We ran r2SCAN+rVV10 on CsPS4 [C2/m] and found that its V/N is 29 Å³/atom.
When Li3AcBi2 [P-3m1] is calculated with r2SCAN+rVV10, the largest principal effective mass of holes is 0.76 m_0, the energy separation between the highest and second-highest valence bands at the VBM k-point is 0.09 eV, the smallest splitting between the lowest and next conduction bands near the conduction band minimum is 1.29 eV, the smallest energy separation to the next band among states near the valence band maximum is 0.01 eV, the heavier-carrier mean m* is 0.32 m_0 and the contrast in directionality between electrons and holes is 9.0.
We ran HSE06 on Ca$_3$GeN$_3$ [R$\bar{3}$] and found that its V/N is 16 Å³/atom.
We ran r2SCAN+rVV10 on Ba$_3$Rb$_3$SbAs$_2$ [P$\bar{6}$2m] and found that its calculated minimum vertical gap between the valence and conduction bands is 0.86 eV.